- the reaction SiN(CH3)2* → N(CH3)2* + Si* on Si-terminated tetragonal MoSi2(112): harmonic transition-state theory on r²SCAN+rVV10//rev-vdW-DF2 (remark: the same calculation in rev-vdW-DF2 missed its lab check on barriers; no saddle, as the path falls straight to the products) log10 of the backward rate constant in s⁻¹ (300 °C, per site at unit coverages) 7.1
- reaction of Si₃H₈* with Br* to form SiH₃SiH₂SiH₂* and HBr* on Si-terminated C49-TiSi₂(021) (cell with a < c < b): harmonic transition-state theory on rev-vdW-DF2 (remark: this method missed its lab check on barriers) log10 of the backward rate constant in s⁻¹ (300 °C, per site at unit coverages) 10.7
- surface reaction MoO₂I₂(ads) + B(ads) → MoO₂I(ads) + BI(ads) on Mo(110): harmonic transition-state theory on r²SCAN+rVV10//rev-vdW-DF2 (remark: the same calculation in rev-vdW-DF2 missed its lab check on barriers; a bond is so stretched that an adsorbate may be little more than its pieces) log10 of the backward rate constant in s⁻¹ (300 °C, per site at unit coverages) 9.3
- the reaction I2* → 2 I* on Al-terminated θ-CuAl2(001): harmonic transition-state theory on RPBE//rev-vdW-DF2 (remark: the path may rise further; only an estimate, as no saddle converged; a reactant or product has no intact minimum) log10 of the backward rate constant in s⁻¹ (300 °C, per site at unit coverages) -1.0
- reaction of adsorbed Mo(NH₂)(OH) to form adsorbed Mo(H₂O)(NH) at the molybdenum/nitrogen-terminated (001) face of beta-phase Mo₂N: harmonic transition-state theory on optB88-vdW//rev-vdW-DF2 (remark: the same calculation in rev-vdW-DF2 missed its lab check on barriers) log10 of the backward rate constant in s⁻¹ (300 °C) 8.4
- the reaction Ru(chd)(CO)3* → Ru(cyclo[CH2CHCHCHCHCH])(CO)3* + H* on Ru(0001) precovered with 7.5 CO per nm², 1.59 nm² cell, chd: 1,3-cyclohexadiene: harmonic transition-state theory on RPBE//rev-vdW-DF2 (remark: the barrier may be too high, as the path starts above the reactants' lowest state) log10 of the backward rate constant in s⁻¹ (300 °C, per site at unit coverages) 0.3, log10 of the reaction probability per collision from the gas (300 °C, if the layer doesn't block it) -29.6
- the reaction Rh(cyclo[CCHCHCHCH])(CO)2* → Rh(CO)2* + cyclo[CCHCHCHCH]* on Rh(111): harmonic transition-state theory on r²SCAN+rVV10//rev-vdW-DF2 (remark: the same calculation in rev-vdW-DF2 missed its lab check on barriers; the saddle has no imaginary mode on a rigid slab; the slab's lower magnetic state isn't used) log10 of the backward rate constant in s⁻¹ (300 °C, per site at unit coverages) 11.9
- dissociation of adsorbed SiClI₃ into SiClI₂* and I* on Si-terminated TaSi₂(101̄2): harmonic transition-state theory on RPBE//rev-vdW-DF2 (remark: the surface itself rearranges) log10 of the backward rate constant in s⁻¹ (300 °C, per site at unit coverages) 1.1